First-principles data

GLLB-SC gives ZnWO4 [P2/c] a theoretical difference between the direct and fundamental band gaps (GLLB-SC) of 0.08 eV. GLLB-SC gives trigonal HfCs₂F₆ [P3̄m1, #164] a theoretical difference between the direct and fundamental band gaps (GLLB-SC) of 0.00 eV.